Compound & Symmetry & Theory & Volume [Å³/atom] \\
\hline
Ti$_8$CoAl$_2$ & Immm & r²SCAN & 16.4 \\
KSr4Sb3O12 & Im-3m & r²SCAN & 14.2 \\